First-principles data

1. Cl5 In1 Sn2 (I4/mcm, #140): r2SCAN+rVV10 heat of formation -1.17 eV per atom
2. Cd1 Cr2 Te3 (I-4m2, #119): r2SCAN+rVV10 heat of formation -0.25 eV per atom
3. Mg2 O6 Sc1 Ta1 (R3, #146): r2SCAN+U heat of formation -3.34 eV per atom
4. YScNi2Sb2 (P-4m2): r2SCAN meta-GGA heat of formation -0.97 eV per atom
5. Al4 Co1 Sr1 (Pmma, #51): r2SCAN meta-GGA heat of formation -0.36 eV per atom
6. Mg3V2O7(OH)2 (P-3m1): r2SCAN+U heat of formation -2.44 eV per atom
7. Hg1 Nb1 O2 (P-6m2, #187): r2SCAN meta-GGA heat of formation -1.90 eV per atom
8. Be2 O3 Zn1 (I-4m2, #119): HSE06 hybrid DFT heat of formation -2.32 eV per atom
9. C2 Si1 V5 (I4/mcm, #140): r2SCAN meta-GGA heat of formation -0.61 eV per atom
10. Al2 O5 Si1 (Pnnm, #58): HSE06 hybrid DFT heat of formation -3.07 eV per atom [lab value: formation enthalpy -3.3574 eV/atom (andalusite, 298.15 K)]
11. Ti1 W1 (Fd-3m, #227): r2SCAN meta-GGA heat of formation -0.02 eV per atom
12. HfNbMoGa2 (Cmmm): r2SCAN meta-GGA heat of formation -0.40 eV per atom